PBEsol gives tetragonal ordered Sc0.5Ga0.5N (space group #123) an average volume per atom of 10.5 Å3/atom.

PET-OMat-S (machine-learned potential) gives Ag5NiSn2 (space group Pmmn) (-1.6% biaxial strain in the (100) plane) a strain energy Es of 2.885 meV atom⁻¹ and an average of the two in-plane principal stresses (tension taken as positive) of -1.615 GPa.

PBE predicts that rhombohedral Bi2MnP2I2 (space group #166) ((0001) biaxial strain, ε = -1.5%) has a net spin moment of 0.70 Bohr magnetons per atom.

PBE+U gives orthorhombic calcium chromium molybdenum oxide (Ca4Cr6MoO16) (space group #42) a maximum spin magnetic moment on a single atom of 2.860 μB.

PBE+D3(BJ) gives trigonal ZnSiN2 (space group #156) (remark: without LO-TO splitting) a highest optical phonon frequency at Γ of 1008 cm⁻¹.

PBEsol gives Ag2Cu2Al3 (space group I4mm) (+1% biaxial strain in the (001) plane) an average DOS within approximately ±0.2 eV of the Fermi level of 0.237 states/eV per atom, a strain energy Es of 0.674 meV atom⁻¹ and an average of the two in-plane principal stresses (tension taken as positive) of 0.669 GPa.

PBEsol predicts that In4Sb3As (space group P3m1) (remark: doubtful) has an average DOS within approximately ±0.2 eV of the Fermi level of 0.046 states/eV per atom.

LDA predicts that alpha-LiAlO2 (space group R-3m) (+1% biaxial strain in the (11-20) plane, other dimensions held) has an avg. NN distance rNN of 1.949 Å, a shortest Li nearest-neighbour distance of 2.090 Å and a maximum distance from Li to its first-shell neighbors of 2.099 Å.